Computed values

Al(CH3)Br adsorbed on Al-terminated D023-ZrAl3(110) by rev-vdW-DF2 -> net Bader charge on the adsorbate -0.56 e, work function change on adsorption (one adsorbate per 1.47 nm²) 0.13 eV, highest harmonic wavenumber of the adsorbate 3004 cm-1
diffusion of the Si vacancy along the coincidence interface of tetragonal MoSi2(110) with N-terminated wurtzite AlN(000-1), matched at 4:9 surface cells, rotated by 0.1°, AlN strained by -2.8% and -3.1% by DFT (PBEsol) (remark: the same calculation in r2SCAN missed its lab check; an idealized interface) -> segregation energy from the same defect in bulk MoSi2 (negative if bound) -0.76 eV
OH-terminated α-cristobalite SiO<sub>2</sub>(101) with 4.9 single Si-OH groups per nm², band of the rock of CH3 bonded to Si (the highest in wavenumber of 3 such; 3 modes per cell) at the reacting site before the step O-SiMe3* + ZnEt2 → O-ZnEt* + SiMe3Et (earlier: SiMe3(NMe2) binds at O-H and loses NMe2 as HNMe2), 1.6 nm² cell by DFT (PBEsol) (remark: such values missed their lab check in r2SCAN+rVV10) -> harmonic wavenumber (intensity-weighted mean) 831 cm-1
hydrogen at the Σ9 (221)[1-10] symmetric tilt grain boundary in bcc tungsten, one solute atom per 0.90 nm² by r2SCAN meta-GGA (remark: only its sign was checked against measurements) -> Rice-Wang change in the work of separation per solute atom (negative if embrittling) (solute at its most stable site on either fracture surface) -1.03 eV, change in the work of separation per area (solute at its most stable site on either fracture surface) -0.18 J/m²
reconstructed amorphous InGaZnO<sub>4</sub> with OH, plus 6.9 HF per nm², recoil ejection of GaF2 from the surface, kick along the outward normal to the group GaF2 as a whole, which has 2 Ga-O bonds to the surface and whose Ga lies 1.08 Å below the highest atom, 1.16 nm² cell at 0 K by RPBE on r²SCAN geometries (remark: not checked against measurements; a learned potential made the glass) -> frozen-atom removal energy (to take neutral GaF2 far away with every atom frozen) 5.52 eV
tetragonal (P42/nmc) HfO<sub>2</sub> co-doped with 6.25 at.% Al and 6.25 at.% P (cation basis), stress-free, one quasi-random Hf28Al2P2O64 cell by DFT-LDA (remark: the same calculation in r2SCAN+rVV10 missed its lab check; the tetragonal cell is distorted, and is tetragonal only on average) -> energy relative to the monoclinic phase -37.2 meV per formula unit
amorphous HfO<sub>2</sub> at zero adsorbate coverage, etch step SOCl2(g) → Cl (on 1 Hf) + SOCl (on 1 Hf and 1 O), with the surface's O-Hf formed, and Hf-O parted (SOCl2 breaking its S-Cl bond), 1.19 nm² cell by ωB97M-V//r²SCAN+rVV10 (remark: not checked against measurements; one patch of a glass that a learned potential made) -> adsorption energy before reaction (negative if bound) -1.44 eV, reaction energy (from the separated reactants to the product) -3.16 eV
fluorinated α-Al<sub>2</sub>O<sub>3</sub> (0001) surface with an F coverage of 10.2 nm⁻², reaction AlBr2* + F* + HBr(g) → AlBr3* + HF(g) at a top Al atom (originally bonded to 3 F and 3 O), in a rebuilt form of the surface, 1.37 nm² cell by rev-vdW-DF2//r²SCAN+rVV10 (remark: not checked against measurements; a state may be metastable; the surface has many rebuilt forms, and lower ones may exist) -> reaction energy of the ligand's uptake 0.64 eV
β-Si<sub>3</sub>N<sub>4</sub>(0001) with a NH<sub>2</sub> coverage of 6.0 nm⁻² and a NH coverage of 6.0 nm⁻², etch step (*N)2(*NH)SiF + HF(g) + H2O(g) → (*N)2SiF2···*NH2 + H2O(g) (HF adding across the Si-N back bond (to *NH), with H2O as the proton's relay), 1.50 nm² cell by transition-state theory on RPBE//r²SCAN+rVV10 (remark: r2SCAN+rVV10 missed its lab check on barriers; a lower path may exist) -> log10 of the rate constant of crossing the barrier in s⁻¹ (from the adsorbed state, 25 °C) -11.0, log10 of the rate constant of crossing the barrier in s⁻¹ (from the adsorbed state, 250 °C) -1.0, log10 of the rate constant of crossing the barrier in s⁻¹ (from the adsorbed state, 600 °C) 4.4
reaction Ni(CH2CHCH2)(Cp)* → Ni(cyclo[CCHCHCHCH])(CH2CHCH2)* + H* on Ni/Si-terminated NiSi(111) precovered with 7.8 Ni per nm², 1.16 nm² cell by rev-vdW-DF2 (remark: this method missed its lab check on clean surfaces' barriers; it binds differently on the clean surface) -> energy of the transition state less that on the clean surface, both relative to the gas -2.08 eV
Si<sub>3</sub>H<sub>8</sub>* → SiH<sub>3</sub>SiHSiH<sub>3</sub>* + H* on Co/Si-terminated CoSi(100) with 2.6 acac per nm², 1.56 nm² cell, acac: acetylacetonate by RPBE//rev-vdW-DF2 (remark: not checked against measurements; an adsorbate has partly split; it may split as it lands) -> reaction energy (each species adsorbed separately) -0.04 eV
missing oxygen atom in amorphous In-Ta oxide with an In-to-Ta atomic ratio of 5:1, mean over 3 sites with 3 In around the O site by HSE06 hybrid DFT (remark: a learned potential made the glass; not checked against measurements; the RPA puts such levels lower in energy; single trapped electrons weren't searched, and may be lower in hybrids; some of its traps are shallow in r2SCAN, and may ionise in a larger cell; at some sites another trap is over 1 eV lower) -> transition level below conduction band (+2/0) 0.30 eV, transition level below conduction band (+2/0, after any downhill hop at each charge) 0.26 eV
wurtzite GaN (P63mc), P on N's site next to a vacancy of N, charge -1, Cs symmetry, local vibrational mode: the 3rd highest of 3, in a phonon gap by PBEsol at r²SCAN's lattice (remark: its lab check passed, but had no case like this) -> harmonic wavenumber 423 cm-1
clean Al(111), N atom (bonded to 3 Al of the surface) of reacted NO (split into N (on Al) and O (on Al)), coverage 0.91 per nm² by r²SCAN ΔSCF on r²SCAN+rVV10 geometries (remark: its lab check passed, but had no case like this; other products may be lower) -> core-level N 1s binding energy (from the Fermi level, calibrated to one measured line) 395.52 eV
reaction Ir(CH2CHCH2)(CO)3(g) + 7/2 H2(g) → Ir(s) + 3 CO(g) + 3 CH4(g) by ωB97M(2) with measured sublimation enthalpies (remark: the same calculation in ωB97M-V missed its lab check) -> reaction enthalpy at 298 K -1.24 eV
Mo (molybdenum) (Im-3m), F_Mo–F_Mo pair (both F atoms off-center), 108-site supercell by PBEsol on rescaled r²SCAN geometries (remark: the same calculation in r2SCAN missed its lab check on indium's pairs in Cu and Ag; may include binding to the vacancy beside F; the two sharing one site, which wasn't tried, may be lower; the interaction reaches far, so further shells and periodic images may matter) -> binding energy (of the most stable configuration found, positive if they attract) 2.010 eV
bare Pt(111), ordered monolayer of the carboxylic acid C7HF5O2 (R-COOH → RCOO* + ½ H2, R = pentafluorophenyl), 4.28 molecules per nm², 2 per cell by BEEF-vdW on rev-vdW-DF2 geometries (remark: this kind of calculation missed its lab check; such changes were mostly too negative) -> change in work function on coating -0.16 eV
TaSi<sub>2</sub> (tantalum disilicide) (P6<sub>2</sub>22), C40 structure, in tension along [10-10], other stresses relaxed by DFT (PBEsol) -> true tensile stress (at 1% tensile strain) 3.37 GPa, true tensile stress (at 2.5% tensile strain) 7.91 GPa, true tensile stress (at 5% tensile strain) 14.1 GPa, true tensile stress (at 7.5% tensile strain) 19.0 GPa, true tensile stress (at 10% tensile strain) 22.4 GPa, true tensile stress (at 12.5% tensile strain) 24.7 GPa
the aqueous cleavage of the Si-O bond of Si(OH)2F-OSi(OH)3 (a cluster model of SiO2) by F⁻, 1 further explicit water, etchant at 1 mol/L, associative path by DLPNO-CCSD(T)/CBS//B3LYP-D4 plus ωB97M-V/SMD solvation (remark: this method missed its lab check; with so few waters the barrier may be far off) -> Gibbs energy barrier at 25 °C (largest rise from the reactants or any minimum reached first) 65.6 kJ/mol, log10 of the Eyring rate per bond in s⁻¹ (25 °C, 1 mol/L of etchant) 1.3
amorphous In-Ga-Zn oxide (In:Ga:Zn = 1:4:1), O atom (bonded to 3 Ga; 2.89 Å from the defect) at interstitial H (charge -1; as a hydroxyl; nearest metals Zn at 2.4 Å, Ga at 2.4 Å, Ga at 2.4 Å, Ga at 2.5 Å and Ga at 2.7 Å) by r2SCAN meta-GGA (remark: not checked against measurements; a learned potential made the glass; metals trap two of the electrons, and in HSE06 such forms are almost never as stable as charge +1; includes a lasting rearrangement of the glass; without the cell's charged background, about 0.2 eV higher per unit of positive charge; with the core hole its sign may differ) -> initial-state O 1s binding-energy shift (relative to its element's mean in the defect-free film) -0.25 eV, initial-state O 1s binding-energy shift (relative to the same atom without the defect) -0.53 eV
amorphous Al<sub>2</sub>O<sub>3</sub> film on a β-Ga<sub>2</sub>O<sub>3</sub>(-201) substrate, O atom (bonded to 3 Al at 1.78 to 1.84 Å; 4.6 Å from the defect's centre; 3.6 Å into the amorphous Al2O3 from the other interface) at an O vacancy (charge +2; 5.4 Å into the amorphous Al2O3 from the interface) in a stack by HSE06 ΔSCF (remark: atoms' shifts narrowly missed their lab check; one small model of the interface; the glass has partly ordered; includes a wider rearrangement of the stack; atoms move off their sites) -> core-level O 1s binding-energy shift (relative to the same atom without the defect) 1.40 eV
bare zinc-blende ZnS(110), S atom (bonded to H and C, and to Zn of the surface) of intact adsorbed EtSH, coverage 0.82 per nm² by r²SCAN+rVV10 -> bond length S-H 1.35 Å, bond length S-C 1.83 Å, bond length S-Zn (to the surface) 2.45 Å, height above the adsorbate-free surface's top heavy atom 1.8 Å
wurtzite aluminium nitride (P6<sub>3</sub>mc), Ni-for-Al substitution (Ni<sub>Al</sub>), charge -1, 2 unpaired electrons by HSE06 (partly with r²SCAN force constants) + T-matrix (remark: not checked against measurements; the defect's scattering is probably a little low; a charged defect's resonance can depend on the cell's size; leaves out scattering by the defect's spin or reorientation; from a small supercell, whose images affect the defect strongly; the force constants are rough) -> lowest resonant phonon-scattering frequency (sharp or broad, from the scattering phase shifts) 3.4 THz
OH-functionalized Si(111) surface with one group bonded to each top-layer Si, band of the O-H stretch of OH bonded to Si (3 modes per cell) at the reacting site after the step O-H* + SiMe3(NMe2) → O-SiMe3* + HNMe2, 1.2 nm² cell by r²SCAN+rVV10 (remark: an idealized termination; the product may have lower forms) -> harmonic wavenumber of the band's lowest mode 3749 cm-1, harmonic wavenumber of the band's highest mode 3760 cm-1